Task: estimate the r2SCAN meta-GGA result for Cu₂MgGeSe₄ (I4̄2m).
Answer: average electron effective mass 0.09 mₑ

Q: What does r2SCAN+rVV10 give for the (001) InPd₂ surface (Pnma) (film thickness 16.5 Å)?
A: The work function φ is 4.50 eV.

Task: estimate the r2SCAN+rVV10 result for a neutral lanthanum vacancy defect in AlVLa₃S₇ (P6₃) (simulation box of 24 atoms) (remark: not the ground state).
Answer: calculated E_LUMO − E_HOMO 0.094 eV

Task: estimate the r2SCAN+SOC result for TaNb₂TiC₄ (P4/mmm).
Answer: average DOS within approximately ±0.4 eV of the Fermi level 0.317 states/eV per atom

Task: estimate the HSE06 hybrid DFT result for the (110) surface of Ca3MgAg2 (P4/mmm) (10.3 Å film).
Answer: calculated bandgap 0.00 eV

Q: What does DFT-LDA give for the (110) surface of RuPdGa2 (P4/mmm) (10.8 Å film)?
A: The work function φ is 5.08 eV.

Q: What does HSE06 hybrid DFT give for Pb₄S₃Se (P1̄)?
A: The calculated width of the largest electronic gap close to EF is 0.861 eV and the calculated E_LUMO − E_HOMO is 0.861 eV.

Q: What does HSE06 hybrid DFT give for the (110) surface of Fe5Pt3PdNi (P4mm) (5.6 Å film)?
A: The average DOS within approximately ±0.2 eV of the Fermi level is 0.350 states/eV per atom, the spin polarization P close to the Fermi level is -30.22 % and the max. atomic spin moment ms is 3.553 Bohr magnetons.

Task: estimate the DFT (PBEsol) result for S substituting for P in CuAl3P2Se2 (P-4m2) (1 in 8) (remark: doubtful).
Answer: total spin magnetic moment of the cell 0.373 Bohr magnetons and max. atomic spin moment ms 0.013 Bohr magnetons

Task: estimate the DFT (PBEsol) result for the (100) CrRb₂Cl₄ surface (I4/mmm) (film thickness 12.4 Å).
Answer: net magnetic moment μ 0.57 μB/atom

Task: estimate the optB88-vdW result for titanium replacing scandium in Pd₄Sc₂LaMg (R3̄m) (1 of 8 replaced).
Answer: average DOS within approximately ±0.4 eV of the Fermi level 0.677 states/eV per atom

Task: estimate the r2SCAN+SOC result for Ga₂MoTa₃C₂ (P3m1).
Answer: ΔHf -0.49 eV atom⁻¹

Task: estimate the r2SCAN meta-GGA result for the (110) Al₄NiPtRu₂ surface (P4mm) (film thickness 4.3 Å).
Answer: γ_surf 2.09 J/m²

Q: What does DFT (PBEsol) give for a neutral hafnium-on-indium antisite in In₂PdHf₆ (P6̄2m) (27-atom cell, chemical potentials of the pure elements)?
A: The formation enthalpy is 0.62 eV.

Q: What does SevenNet-0 (machine-learned potential) give for Ca2Bi2O7 (Imma)?
A: The incompressibility is 103 GPa.

Task: estimate the r2SCAN meta-GGA result for the (100) CuBaAs surface (I4₁md) (film thickness 11.0 Å).
Answer: ⟨dNN⟩ 2.689 Å, separation of the film's two opposite outermost atomic planes 9.400 Å and smallest interatomic separation 2.297 Å

Q: What does OFR2 give for neutral interstitial oxygen in NiCo₇B₈ (Pm) (simulation box of 32 atoms) (remark: doubtful: the average over energy may be far from the value at the Fermi level itself, and can even change the other way)?
A: The average DOS within approximately ±0.4 eV of the Fermi level is 0.385 states/eV per atom.

Task: estimate the HISS result for Al₅AgCoRu₃ (Cm).
Answer: average DOS within approximately ±0.4 eV of the Fermi level 0.206 states/eV per atom, spin polarization P close to the Fermi level -3.33 % and max. atomic spin moment ms 2.548 Bohr magnetons

Task: estimate the MN15-L result for tin replacing magnesium (13-fold site) in GaMg₂ (P6̄2c) (dopant: Sn, 8.33%).
Answer: average DOS within approximately ±0.4 eV of the Fermi level 0.309 states/eV per atom

Q: What does r2SCAN meta-GGA give for the (111) Rh₆Hf₂C surface (Fm3̄m) (film thickness 9.2 Å)?
A: The γ_surf is 2.46 J/m².

Q: What does DFT (PBEsol) give for NaSiGe5 (Cmc21)?
A: The mass density is 4.610 g/cm³, the ⟨dNN⟩ is 2.571 Å, the lattice parameter a is 4.311 Å, the b lattice parameter is 10.95 Å, the lattice constant c is 12.64 Å and the average bond length from Si to its 4 closest atoms is 2.440 Å.

Task: estimate the HISS result for USbAsO₆ (Cm).
Answer: calculated bandgap 3.60 eV

Q: What does r2SCAN meta-GGA give for Zn₂Cu₄SiGeS₈ (Amm2)?
A: The ΔHf is -0.63 eV atom⁻¹.

Q: What does DFT (PBEsol) give for the (010) Sn₄Co surface (Ccce) (film thickness 11.5 Å)?
A: The work function φ is 4.24 eV.

Q: What does DFT-LDA give for the (11-20) surface of CaCu2S2 (P-3m1) (11.5 Å film)?
A: The conduction band minimum below the vacuum level is 3.26 eV.

Q: What does MS-PBEl give for the (11-20) surface of SnGe4Se2Te3 (R3m) (8.3 Å film)?
A: The calculated direct band gap is 0.812 eV.

Task: estimate the DFT (PBEsol) result for the (110) AlYSi surface (I4₁md) (film thickness 5.7 Å).
Answer: average DOS within approximately ±0.2 eV of the Fermi level 0.511 states/eV per atom

Task: estimate the r2SCAN+rVV10 result for HfSn2S4Se2 (C2/m) (remark: doubtful).
Answer: hole effective mass (harmonic mean over directions) 0.517 mₑ

Task: estimate the DFT (PBEsol) result for the (110) CdBeO₂ surface (I4̄2d) (film thickness 9.8 Å).
Answer: conduction band minimum below the vacuum level 4.33 eV

Q: What does HSE06 hybrid DFT give for the (110) CuAuTiHf surface (P4mm) (film thickness 4.6 Å)?
A: The work function φ is 4.31 eV.

Task: estimate the DFT (PBEsol) result for a neutral F vacancy in Rb2TeO2F4 (I4/m) (36-atom cell, from the pure elements).
Answer: formation enthalpy 3.82 eV

Task: estimate the optB86b-vdW result for magnesium replacing nickel in B2 AlNi (Pm3̄m) (1 of 16 replaced) (remark: doubtful: it includes the strain energy of another functional's geometry).
Answer: substitution energy 2.07 eV